First-principles data

HSE06 hybrid DFT run on 3C-gallium(III) phosphide, substitutional nitrogen impurity at the phosphorus site neighboring a substitutional silicon impurity at the gallium site, charge 0, spin 1/2, about Cs symmetry, nucleus: N with 1 Si at 1.83 Å and 3 Ga at 2.12 to 2.14 Å, part of the defect, 1.83 Å from the atom with the most spin (remark: probably depends on the cell's size) finished: isotropic ¹⁴N hfcc = 217 MHz, axial part b of the ¹⁴N hyperfine interaction (A∥ = a_iso + 2b) = 0.33 MHz, CQ(¹⁴N) = 0.58 MHz, EFG asymmetry parameter η = 0.25, spin density integrated over the atom's Voronoi cell = 0.081 electrons, s-orbital spin population in the atom's PAW sphere = 0.064 electrons
HSE06 on r2SCAN geometries run on gallium zinc oxide (amorphous, 2 Ga per 1 Zn), Ga atom (neighbours O at 1.85, 1.86, 1.88 and 1.88 Å; nearest metal Ga at 3.13 Å; 4.32 Å from the defect) at an O vacancy holding one H (charge 0; as H on metal; the missing O was bonded to 2 Ga and 2 Zn; nearest metals Zn at 1.9 Å, Ga at 2.0 Å, Zn at 2.4 Å, Ga at 2.4 Å and Zn at 3.4 Å) (remark: a learned potential made the glass; it may ionize in a larger cell; this form is never the stable one in HSE06) finished: s-orbital spin population in the atom's PAW sphere = 0.006 electrons, α minus β p-electron population in the atom's PAW sphere = 0.003 electrons, local d spin magnetization in the PAW sphere = 0.001 electrons